First-principles data

We ran r²SCAN on the (001) surface of ScGe3 (Cmcm) (9.5 Å film) and found that its workfunction is 4.3 eV.
We ran LDA on the (010) surface of SnSi8C (Cm) (5.6 Å film) and found that its workfunction is 4.8 eV.
We ran r2SCAN+SOC on a monoclinic Pd5Se(1 0 0) slab (C2/m) (7.7 Å thick) and found that its workfunction is 4.9 eV.
When a rhombohedral YRh2PdGa4(11-20) slab (R-3m) (6.3 Å thick) is calculated with GGA-PBEsol, the workfunction is 4.4 eV.
When a tetragonal HfNi4P2(0 0 1) slab (P42/mnm) (8.8 Å thick) is calculated with r²SCAN, the workfunction is 4.6 eV.
We ran GGA-PBEsol on a hexagonal Ta4ZnGaC2(11-20) slab (P-6m2) (6.2 Å thick) and found that its workfunction is 3.8 eV.
When the (10-11) surface of Y3Se2 (R-3c) (8.5 Å film) is calculated with r²SCAN, the workfunction is 3.0 eV.
When the (010) surface of Y2CoSi2 (C2/m) (8.2 Å film) is calculated with r²SCAN, the workfunction is 3.7 eV.
When a tetragonal Pt2Ni3(1 0 1) slab (I4/mmm) (5.3 Å thick) is calculated with HSE (remark: doubtful), the workfunction is 4.9 eV.
We ran HSE on a trigonal CrTi2MoN4(11-20) slab (P3m1) (4.2 Å thick) and found that its workfunction is 3.7 eV.
When a tetragonal Hf2NbAg(1 1 0) slab (P4/mmm) (4.8 Å thick) is calculated with r2SCAN+D3(BJ)+SOC, the workfunction is 4.1 eV.
When a trigonal Mg6Pt2Ag(10-10) slab (P-3m1) (11.9 Å thick) is calculated with HSE, the workfunction is 3.7 eV.
When a cubic Sc2ZnGa(1 1 0) slab (Fm-3m) (9.3 Å thick) is calculated with HSE, the workfunction is 3.9 eV.
When a rhombohedral Zr2ZnN(11-20) slab (R-3m) (6.5 Å thick) is calculated with r²SCAN, the workfunction is 3.1 eV.
We ran mBEEF on the (001) surface of WAl (Fd-3m) (10.9 Å film) and found that its workfunction is 4.2 eV.
When a (110)-cut slab of Ca4Al2N (approximately 8 Å thick, indexed in the ordered unit cell, with Mg on the outermost Ca sites) is calculated with GGA-PBEsol, the workfunction is 3.4 eV.
We ran LDA on a hexagonal U2Ni3Al(10-10) slab (P63/mmc) (13.4 Å thick) (remark: doubtful) and found that its workfunction is 3.6 eV.
When a monoclinic Ca2Au2Al(1 0 0) slab (C2/c) (4.9 Å thick) is calculated with GGA-PBEsol, the workfunction is 2.9 eV.
We ran GGA-PBEsol on a tetragonal Ti4Nb4Rh(1 0 0) slab (I4/mmm) (9.6 Å thick) and found that its workfunction is 3.5 eV.
When the (010) surface of VRh5 (Cmmm) (22.5 Å film) is calculated with GGA-PBEsol, the workfunction is 4.9 eV.
When a hexagonal V4AuAsN2(11-20) slab (P-6m2) (4.5 Å thick) is calculated with HSE, the workfunction is 4.3 eV.
When the (101) surface of Ba2Zn (I4/mcm) (5.5 Å film) is calculated with LDA, the workfunction is 0.9 eV.
When the (311) surface of L12 MnNi3 (Pm-3m) (4.2 Å film) is calculated with r²SCAN, the workfunction is 4.5 eV.
We ran HSE on a tetragonal Sr2Ca2Mg(1 1 0) slab (I4/mmm) (5.9 Å thick) and found that its workfunction is 2.6 eV.
When the (001) surface of Ti2In (Cmcm) (12.0 Å film) is calculated with r²SCAN, the workfunction is 4.4 eV.
We ran HSE on the (101) surface of Rh3Si (I4/mcm) (10.8 Å film) and found that its workfunction is 4.9 eV.
When a tetragonal ScHf4Zn5(1 0 1) slab (P4/mmm) (9.6 Å thick) is calculated with OFR2, the workfunction is 3.9 eV.
We ran HISS on a (110)-cut slab of Ir5CoAl4 (ca. 8 Å thick) (remark: doubtful) and found that its workfunction is 5.0 eV.
When a (10-10)-cut slab of MgSc2B6 (thickness ≈ 14 Å, indexed as {11-20} in the underlying hexagonal cell, Zr substituted for the outermost Sc) is calculated with LDA, the workfunction is 4.1 eV.
We ran WC on a tetragonal YZr4N4(0 0 1) slab (I4/m) (4.5 Å thick) and found that its workfunction is 2.0 eV.
We ran GGA-PBEsol on a trigonal Nb10Ge7(10-10) slab (P-31m) (13.4 Å thick) and found that its workfunction is 4.6 eV.
We ran GGA-PBEsol on a triclinic PdSeI2(0 1 0) slab (P-1) (19.0 Å thick) and found that its workfunction is 5.6 eV.